## α-cristobalite SiO2(101) at 4.9 OCH3/nm², etch step (*O)3Si(OCH3) + HF(g) → (*O)2SiF(OCH3) + *OH (HF breaking the Si-O back bond), simulation cell of 1.63 nm²
transition-state theory on HSE06-D3(BJ)//r²SCAN+rVV10 results
remark: r2SCAN+rVV10 missed its lab check on barriers
log10 of the rate of crossing the barrier in s⁻¹ (from the gas at 1 Torr, per free site, 25 °C): -14.7
log10 of the rate of crossing the barrier in s⁻¹ (from the gas at 1 Torr, per free site, 250 °C): -7.4
log10 of the rate of crossing the barrier in s⁻¹ (from the gas at 1 Torr, per free site, 600 °C): -3.5
log10 of the rate constant of crossing the barrier in s⁻¹ (from the adsorbed state, 25 °C): -11.7
log10 of the rate constant of crossing the barrier in s⁻¹ (from the adsorbed state, 250 °C): -1.6
log10 of the rate constant of crossing the barrier in s⁻¹ (from the adsorbed state, 600 °C): 3.8